Pb3O4 in Pbam, #55, B(O) defect (4-fold site), 1 out of 16 / DD-RSH-CAM (remark: doubtful) / calculated largest Eg near the Fermi energy 0.453 eV / M_tot per cell 0.500 μB / highest spin moment of any atom 0.164 μB [lab value: undoped Pb3O4 (red lead, P42/mbc): band gap = 2.14 eV]
A15 V3Pd in Pm-3n, Na substituting for V, 1 in 24 / MACE-MPA-0 (machine-learned potential) / substitution energy E_sub 3.08 eV